Computed values

Task: estimate the r²SCAN+U shifted to the HSE06 gap result for K3Ni(CO3)(PO4) (Pmmn).
Answer: static index of refraction (electronic only) 1.61, electronic contribution to the dielectric constant 2.58, index of refraction at 589 nm 1.62, Δn(λ → ∞) 0.073, 589 nm birefringence 0.076 and Abbe's number 63

Experiment gives NaCrSi2O6 (C2/c) a refractive index of 1.756 (ureyite, at 589 nm, middle principal value).
Q: What does r²SCAN+U shifted to the HSE06 gap give for monoclinic NaCrSi2O6 (C2/c)?
A: The static index of refraction (electronic only) is 1.72, the electronic contribution to the dielectric constant is 2.96, the index of refraction at 589 nm is 1.74, the Δn(λ → ∞) is 0.016, the 589 nm birefringence is 0.017 and the Abbe's number is 53.

Q: What does r²SCAN shifted to the HSE06 gap give for Ba4AlNbO8 (P21/c)?
A: The static index of refraction (electronic only) is 1.94, the electronic contribution to the dielectric constant is 3.76, the index of refraction at 589 nm is 1.98, the Δn(λ → ∞) is 0.025, the 589 nm birefringence is 0.027 and the Abbe's number is 35.

Q: What does r²SCAN+rVV10 shifted to the HSE06 gap give for monoclinic Ca2Ag2US6 (C2/m)?
A: The static index of refraction (electronic only) is 2.57, the electronic contribution to the dielectric constant is 6.63, the index of refraction at 589 nm is 3.27, the Δn(λ → ∞) is 0.239, the 589 nm birefringence is 0.765 and the threshold energy for direct absorption of 1 per micrometer is 1.70 eV.

Task: estimate the r²SCAN+U+rVV10 shifted to the HSE06 gap result for tetragonal Cs2TiBr4 (I4/mmm).
Answer: static index of refraction (electronic only) 1.77, electronic contribution to the dielectric constant 3.13, index of refraction at 589 nm 1.81, Δn(λ → ∞) 0.004, 589 nm birefringence 0.003 and Abbe's number 28

Task: estimate the r²SCAN+rVV10 shifted to the HSE06 gap result for monoclinic CoSCl (C2/m).
Answer: static index of refraction (electronic only) 2.71, electronic contribution to the dielectric constant 7.37, index of refraction at 589 nm 3.01, Δn(λ → ∞) 0.499, 589 nm birefringence 0.638 and threshold energy for direct absorption of 1 per micrometer 2.70 eV

Task: estimate the r²SCAN+rVV10 shifted to the HSE06 gap result for monoclinic Cs5H2F3 (C2/m).
Answer: static index of refraction (electronic only) 1.60, electronic contribution to the dielectric constant 2.56, index of refraction at 589 nm 1.63, Δn(λ → ∞) 0.007, 589 nm birefringence 0.009 and Abbe's number 30

Q: What does r²SCAN+rVV10 shifted to the HSE06 gap give for monoclinic LiTlSrCl4 (P21/m)?
A: The static index of refraction (electronic only) is 1.80, the electronic contribution to the dielectric constant is 3.25, the index of refraction at 589 nm is 1.84, the Δn(λ → ∞) is 0.046, the 589 nm birefringence is 0.048 and the Abbe's number is 33.

Task: estimate the r²SCAN shifted to the HSE06 gap result for LiPr(SO4)2 (P21/c).
Answer: static index of refraction (electronic only) 1.63, electronic contribution to the dielectric constant 2.66, index of refraction at 589 nm 1.65, Δn(λ → ∞) 0.019, 589 nm birefringence 0.021 and Abbe's number 70

Task: estimate the r²SCAN shifted to the HSE06 gap result for Rb2YAcO4 (P2/m).
Answer: static index of refraction (electronic only) 1.83, electronic contribution to the dielectric constant 3.36, index of refraction at 589 nm 1.86, Δn(λ → ∞) 0.064, 589 nm birefringence 0.070 and Abbe's number 38

Q: What does r²SCAN shifted to the HSE06 gap give for Ag3AuTe2 (I4132)?
A: The static index of refraction (electronic only) is 3.79, the electronic contribution to the dielectric constant is 14.4, the index of refraction at 589 nm is 4.05, the threshold energy for direct absorption of 1 per micrometer is 0.76 eV, the calculated offset of the absorption onset above the band gap is 0.16 eV and the threshold energy for direct absorption of 10 per micrometer is 1.49 eV.

Q: What does r²SCAN shifted to the HSE06 gap give for triclinic CsC4O3N2H4I (P-1)?
A: The static index of refraction (electronic only) is 1.68, the electronic contribution to the dielectric constant is 2.82, the index of refraction at 589 nm is 1.71, the Δn(λ → ∞) is 0.204, the 589 nm birefringence is 0.221 and the Abbe's number is 29.

Task: estimate the r²SCAN+rVV10 shifted to the HSE06 gap result for cubic Cs4HF3 (Pm-3m).
Answer: static index of refraction (electronic only) 1.60, electronic contribution to the dielectric constant 2.57, index of refraction at 589 nm 1.63, Abbe's number 34, threshold energy for direct absorption of 1 per micrometer 3.94 eV and calculated offset of the absorption onset above the band gap 0.10 eV

Task: estimate the r²SCAN shifted to the HSE06 gap result for PrB3O6 (C2/c).
Answer: static index of refraction (electronic only) 1.73, electronic contribution to the dielectric constant 3.01, index of refraction at 589 nm 1.75, Δn(λ → ∞) 0.074, 589 nm birefringence 0.077 and Abbe's number 69

Task: estimate the r²SCAN+rVV10 shifted to the HSE06 gap result for tetragonal Tl4HgI6 (P4/mnc).
Answer: static index of refraction (electronic only) 2.54, electronic contribution to the dielectric constant 6.44, index of refraction at 589 nm 2.81, Δn(λ → ∞) 0.143, 589 nm birefringence 0.184 and threshold energy for direct absorption of 1 per micrometer 2.26 eV

Q: What does r²SCAN shifted to the HSE06 gap give for LaCm3O4Cl4 (Amm2)?
A: The static index of refraction (electronic only) is 2.01, the electronic contribution to the dielectric constant is 4.04, the index of refraction at 589 nm is 2.04, the Δn(λ → ∞) is 0.035, the 589 nm birefringence is 0.037 and the Abbe's number is 46.

Q: What does r²SCAN shifted to the HSE06 gap give for alpha-CsHF2 (I4/mcm)?
A: The static index of refraction (electronic only) is 1.45, the electronic contribution to the dielectric constant is 2.09, the index of refraction at 589 nm is 1.45, the Δn(λ → ∞) is 0.011, the 589 nm birefringence is 0.011 and the Abbe's number is 94.

Task: estimate the r²SCAN+U+rVV10 shifted to the HSE06 gap result for cubic K6NiCl8 (Fm-3m).
Answer: static index of refraction (electronic only) 1.55, electronic contribution to the dielectric constant 2.41, index of refraction at 589 nm 1.57, Abbe's number 46, threshold energy for direct absorption of 1 per micrometer 5.20 eV and calculated offset of the absorption onset above the band gap 0.51 eV

Q: What does r²SCAN+U shifted to the HSE06 gap give for monoclinic NaVO(AsO4) (P21/c)?
A: The static index of refraction (electronic only) is 1.89, the electronic contribution to the dielectric constant is 3.59, the index of refraction at 589 nm is 1.94, the Δn(λ → ∞) is 0.219, the 589 nm birefringence is 0.243 and the Abbe's number is 29.

Task: estimate the r²SCAN+rVV10 shifted to the HSE06 gap result for monoclinic Cs3Pr2PmSe6 (C2/m).
Answer: static index of refraction (electronic only) 2.29, electronic contribution to the dielectric constant 5.22, index of refraction at 589 nm 2.45, Δn(λ → ∞) 0.093, 589 nm birefringence 0.133 and Abbe's number 9.3

Task: estimate the r²SCAN+U shifted to the HSE06 gap result for monoclinic MnGaTeO6 (C2/c).
Answer: static index of refraction (electronic only) 2.15, electronic contribution to the dielectric constant 4.61, index of refraction at 589 nm 2.30, Δn(λ → ∞) 0.031, 589 nm birefringence 0.062 and threshold energy for direct absorption of 1 per micrometer 2.50 eV

Task: estimate the r²SCAN shifted to the HSE06 gap result for Li3EuMnN3 (R-3).
Answer: static index of refraction (electronic only) 3.38, electronic contribution to the dielectric constant 11.5, index of refraction at 589 nm 1.80, Δn(λ → ∞) 1.089, 589 nm birefringence 0.977 and threshold energy for direct absorption of 1 per micrometer 1.16 eV

Task: estimate the r²SCAN shifted to the HSE06 gap result for monoclinic K3ZnB5O10 (P21/c).
Answer: static index of refraction (electronic only) 1.54, electronic contribution to the dielectric constant 2.36, index of refraction at 589 nm 1.55, Δn(λ → ∞) 0.014, 589 nm birefringence 0.014 and Abbe's number 72

Q: What does r²SCAN+U shifted to the HSE06 gap give for monoclinic Ag2FeSbO6 (P21/c)?
A: The static index of refraction (electronic only) is 2.79, the electronic contribution to the dielectric constant is 7.76, the index of refraction at 589 nm is 2.91, the Δn(λ → ∞) is 0.816, the 589 nm birefringence is 0.649 and the threshold energy for direct absorption of 1 per micrometer is 1.67 eV.